Calculated properties

r²SCAN gives interstitial O in amorphous InGaZnO4 of low density (4.75 g/cm³) (at a site where it rests at charge 0 as a peroxide ion, with O bonded to Ga at 1.86 Å, and O bonded to Zn at 1.97 Å, In at 2.14 Å) (remark: a learned potential made the glass; not checked against measurements, and a related check on crystals missed; a single hole may be bound too weakly; one site in one model) an effective correlation energy U of -0.17 eV.
DD-PBE0 gives oxygen interstitial (O_i) in a-In-Ga-Zn-O with In:Ga:Zn = 1:1:4 (at a site where it rests at charge 0 as a peroxide ion, with O bonded to Zn at 2.09 Å, Zn at 2.48 Å, In at 2.58 Å, and O bonded to Zn at 2.07 Å, In at 2.20 Å, In at 2.23 Å) (remark: a learned potential made the glass; not checked against measurements, and a related check on crystals missed; a single hole may be bound too weakly; one site in one model) an effective correlation energy U of -0.28 eV.
HISS predicts that the N dopant at the O site of amorphous In-Zn-O with cation ratio In:Zn = 1:1 (O site, d(In–O) = 2.08, 2.12, 2.15 Å in the defect-free cell) (remark: a learned potential made the glass; not checked against measurements, and a related check on crystals missed; a single hole may be bound too weakly; one site in one model; may include the glass's own relaxation; includes a lasting rearrangement of the glass) has an effective correlation energy U of 1.91 eV.
HSE gives a Si dangling bond (backed by two Si and one O) near the interface of SiO2 on Si0.75Ge0.25(001) strained to Si (0.8 Å into the Si0.75Ge0.25 from interface 2) (remark: one site in one model; this method failed its lab check on Si and SiC) an effective correlation energy U (charge 0) of 0.74 eV.
DD-PBE0 predicts that an O-O dimer formed by self-trapped holes (peroxide, defect charge +2) in an amorphous oxide with cation ratio In:Ga:Zn = 1:1:2 (within a few Å of an O site at E_V, initial d(O–Zn) = 1.88, 1.90, 1.91 Å) (remark: a learned potential made the glass; not checked against measurements, and a related check on crystals missed; a single hole may be bound too weakly; one site in one model; includes a lasting rearrangement of the glass) has an effective correlation energy U of -0.16 eV.
DD-PBE0 predicts that interstitial molecular O2 in amorphous In-Ga-Zn-O with In:Ga:Zn of 2:1:2 (site bordering a void, geometry at charge 0: spin-triplet O2, both O atoms without metal bonds) (remark: a learned potential made the glass; not checked against measurements, and a related check on crystals missed; one site in one model) has an effective correlation energy U of 0.46 eV.
HISS gives a Si vacancy close to the SiO2/4H-SiC interface, SiO2 covering both polar faces of the 4H-SiC (C-coordinated site (CN = 4) in 4H-SiC, d = 3.8 Å from interface 2, (000-1) C face in contact with SiO2) (remark: one site in one model; the same calculation in HSE06 missed its lab check) an effective correlation energy U (charge -2) of 0.50 eV and an effective correlation energy U (charge -3) of 0.57 eV.
HSE06 (relaxed in HSE06) predicts that the molecular O2 interstitial defect in a-In2O3 (adjacent to a void, where the 0 charge state is a spin-triplet O2 molecule with one O coordinated to In at 2.50 Å and the other to no cation) (remark: a learned potential made the glass; not checked against measurements, and a related check on crystals missed; one site in one model; includes a lasting rearrangement of the glass) has an effective correlation energy U of 0.90 eV.
r²SCAN gives a Si dangling bond (backed by three O) near the interface of SiO2 on Si(001) under 1.5% biaxial compression (3.3 Å into the amorphous SiO2 from interface 2) (remark: one site in one model; the same calculation in HSE06 missed its lab check) an effective correlation energy U (charge 0) of 1.82 eV.
HISS gives N on O's site in amorphous Ga-Zn oxide (Ga:Zn = 1:5) (at an O site originally bonded to Ga at 1.81 Å, Zn at 1.86 Å, Zn at 1.92 Å) (remark: a learned potential made the glass; not checked against measurements, and a related check on crystals missed; a single hole may be bound too weakly; one site in one model; includes a lasting rearrangement of the glass) an effective correlation energy U of 0.37 eV.
HSE06 (relaxed in HSE06) predicts that an O-O dimer formed by self-trapped holes (peroxide, defect charge +2) in an amorphous oxide with cation ratio In:Ga:Zn = 1:3:6 (within a few Å of an O site at E_V, original bond distances 1.87 Å (Ga–O) and 1.94/1.95/2.24 Å (Zn–O)) (remark: a learned potential made the glass; not checked against measurements, and a related check on crystals missed; one site in one model) has an effective correlation energy U of -0.68 eV.
HISS gives H interstitial near the amorphous HfO2/amorphous In3GaZn2O8 interface (site in a-In3GaZn2O8 at 3.0 Å from interface no. 1, bound to 1 O in the +1 state and to 1 Hf plus 1 Zn in the -1 state) (remark: one site in one model; its depth differs with its charge; the same calculation in HSE06 missed its lab check) an effective correlation energy U (charge 0) of -4.26 eV.
HSE predicts that H interstitial near the amorphous Al2O3/amorphous InGa3Zn2O8 interface (5.7 Å inside a-Al2O3 from interface 2, coordinated by 1 O (q = +1) or 2 Al (q = -1)) (remark: one site in one model; its depth differs with its charge; this method missed its lab check) has an effective correlation energy U (charge 0) of -3.52 eV.
HSE gives V_O near the a-SiO2/a-InGaZnO4 interface (0.8 Å from interface 1 in a-InGaZnO4, coordinated by 1 Ga, 1 In and 1 Si) (remark: one site in one model; a lower structure may be missing; this method missed its lab check) an effective correlation energy U (charge +1) of -1.17 eV.
r²SCAN predicts that Ti on Hf's site near the interface of amorphous HfO2 on amorphous SiO2 (0.4 Å into the amorphous HfO2 from interface 2, at a site bonded to 7 O) (remark: one site in one model; includes a wider rearrangement of the stack; not converged with the cell's size; the same calculation in HSE06 missed its lab check) has an effective correlation energy U (charge -2) of -0.18 eV and an effective correlation energy U (charge -3) of 0.70 eV.
r²SCAN predicts that interstitial O2 in amorphous Ga-Zn-O (Ga:Zn = 2:1) (site bordering a void, geometry at charge 0: spin-triplet O2, both O atoms without metal bonds) (remark: a learned potential made the glass; not checked against measurements, and a related check on crystals missed; one site in one model) has an effective correlation energy U of -0.24 eV.